Calculated properties

With scalar-relativistic LDA, we obtain for a neutral Os atom interacting with a neutral Hg atom in vacuum (head-on approach along the lowest potential curve found, at the stated c.m. energy) (remark: not checked against measurements) a distance of closest approach (at 300 eV) of 1.024 Å, a distance of closest approach (at 1000 eV) of 0.783 Å and a distance of closest approach (at 3000 eV) of 0.591 Å.

With scalar-relativistic CCSD(T), we obtain for a neutral Ta atom interacting with a neutral Hg atom in vacuum (head-on approach along the lowest potential curve found, at the stated c.m. energy) (remark: not checked against measurements; lacks spin-orbit coupling, which matters here) a distance of closest approach (at 1 eV) of 2.336 Å, a distance of closest approach (at 30 eV) of 1.559 Å and a distance of closest approach (at 100 eV) of 1.261 Å.